Computed values

formula & theory & remark & enthalpy of the singlet transition state relative to the separated reactants at 298 K [kJ/mol] \\
\hline
gas-phase reaction AlF$_{3}$ + PH$_{3}$ → Al(PH$_{2}$)F$_{2}$ + HF & r2SCAN-D4//ωB97X-D3(BJ) & the same calculation in ωB97M-V missed its lab check on activation energies; the saddle lies below the separated products & 70.7 \\